DFT results

According to ωB97X-D3(BJ), the gas-phase HfF4 + AlH(CH3)2 ligand-exchange product complex before dissociation into HfHF3 and Al(CH3)2F (S = 0) has a Hf–F distance (bond broken in the reaction) of 2.13 Å, a Mayer bond order for the hafnium–fluorine bond that undergoes cleavage in the reaction of 0.45, an Al–H distance (bond broken in the reaction) of 4.04 Å, a Mayer bond order for the aluminum–hydrogen bond that undergoes cleavage in the reaction of 0.00, a r(Hf–H) for the bond made in the reaction of 1.83 Å and a Mayer bond order of the new Hf–H bond made by the reaction of 1.00.
At the ωB97X-D3(BJ) level, gaseous HfF(NMe2)2⁺ (singlet, cation of: bis(dimethylamido)fluorohafnium) shows a hafnium–fluorine distance of 1.899 Å, a Hf(center)–N(ligand) distance of 1.967 Å, a ∠F–Hf–N of 115 ° and a ∠N–Hf–N of 116 °.
According to ωB97X-D3(BJ), gaseous HfF(NMe2)3 (name: tris(dimethylamido)fluorohafnium) has a hafnium–fluorine distance of 1.956 Å, a Hf(center)–N(ligand) distance of 2.030 Å, a narrowest F–Hf–N angle of 110 °, a widest F–Hf–N angle of 111 ° and a ∠N–Hf–N of 108 °.
At the ωB97X-D3(BJ) level, gaseous HfF2 (name: hafnium difluoride) shows a Hf(center)–F(ligand) distance of 1.890 Å and a ∠F–Hf–F of 129 °.
At the ωB97X-D3(BJ) level, gaseous HfF3(NMe2)⁻ (doublet, anion of: (dimethylamido)trifluorohafnium) shows a Hf(center)–F(ligand) distance of 1.990 Å, a hafnium–nitrogen distance of 2.102 Å, a smallest F–Hf–F bond angle of 93 °, a maximum bond angle θ(F-Hf-F) of 171 °, a narrowest F–Hf–N angle of 91 ° and a widest F–Hf–N angle of 136 °.
At the ωB97X-D3(BJ) level, the transition state for the gas-phase silylation reaction HfF4 + Si2H6 → Hf(SiH3)F3 + SiH3F (on the singlet surface) shows a breaking Hf–F bond length of 2.23 Å, a breaking-bond Hf-F MBO of 0.31, a length of the breaking Si–Si bond of 2.70 Å, a Mayer bond-order index for the dissociating Si-Si bond of 0.51, a Hf···Si separation in the nascent bond of 2.77 Å and a Mayer bond order (MBO) of the Hf–Si bond being formed of 0.53.
At the ωB97X-D3(BJ) level, gaseous HfF2(OH)⁺ (singlet, cation of: difluoro(hydroxo)hafnium) shows a Hf(center)–F(ligand) distance of 1.860 Å, a hafnium–oxygen distance of 1.851 Å, a ∠F–Hf–F of 111 ° and a ∠F–Hf–O of 111 °.
At the ωB97X-D3(BJ) level, gaseous HfF(NMe2)3⁺ (doublet, cation of: tris(dimethylamido)fluorohafnium) shows a hafnium–fluorine distance of 1.917 Å, a distance from the Hf centre to the nearest ligand N atom of 1.996 Å, a longest Hf–N distance from the central atom to a ligand of 2.211 Å, a narrowest F–Hf–N angle of 103 °, a widest F–Hf–N angle of 116 ° and a smallest N–Hf–N bond angle of 100 °.